With DFT-r2SCAN, we obtain for a silicon atom occupying an aluminum lattice site (site 2 of 4) in AgAl (Pm) (substitution level 1/16) a DOS within ~0.4 eV of EF of 0.293 states/eV per atom.
Calculations on B5N2P2As (Cm) with HSE06@PBE yield a calculated largest spacing between adjacent energy levels near the Fermi level of 0.924 eV and a calculated HOMO-LUMO gap of 0.924 eV.
With DFT-PBEsol, we obtain for Al substituting for Fe (site 2 of 2) in Fe2S3O12 (R-3) (1 in 4) a net μ_spin per cell of 15 Bohr magnetons and a maximum local spin moment of 4.046 Bohr magnetons.
Calculations on the (100) FeNi4 surface (C2/m) (3.6 Å slab) with optB88-vdW yield a DOS within ~0.2 eV of EF of 1.576 states/eV per atom, a DOS spin polarization near EF of -77.18 % and a maximum local spin moment of 2.892 Bohr magnetons.
With PBEsol+D3(BJ), we obtain for a silicon atom occupying a phosphorus lattice site (site 3 of 3) in Ga3BP3Sb (Pmm2) (substitution level 1/12) (remark: doubtful: it includes the strain energy of another functional's geometry) a ΔE_sub of 0.31 eV.
With DFT-PBE, we obtain for the (010) Ge2SiC3 surface (Cm) (6.4 Å slab) an ionisation energy of 4.69 eV.
Calculations on WMoS4 (P-6m2) with DFT (LDA) yield an average volume per atom of 17.0 Å3/atom.
With PET-MAD-S 1.6 (machine-learned potential), we obtain for TiTaSi4 (Amm2) an average volume per atom of 14.3 Å3/atom.